DFT results

Nb$_6$Ta$_5$Ti (Immm) / MACE-MPA-0 (machine-learned potential) / formation energy per atom: 0.01 eV per atom
I$_6$PbTh (P$\bar{3}$1c) / MS1 (remark: doubtful: it includes the strain energy of another functional's geometry) / formation energy per atom: -1.09 eV per atom
Nb$_2$Te$_6$Zr (C2/m) / r2SCAN+D3(BJ) / formation energy per atom: -0.65 eV per atom
TaNbAs2 (Pc) / r2SCAN meta-GGA / formation energy per atom: -0.72 eV per atom
SnPbGe4Si10 (Amm2) / optB88-vdW / formation energy per atom: 0.13 eV per atom
Pt$_3$S$_4$SeTe (R3) / rVV10 / formation energy per atom: -0.41 eV per atom
Zr2Ta3Ge4 (P21/c) / DFT (PBEsol) / formation energy per atom: -0.70 eV per atom
AgCu$_2$ (P$\bar{3}$m1) / HSE06 hybrid DFT (remark: doubtful: it includes the strain energy of another functional's geometry) / formation energy per atom: 0.09 eV per atom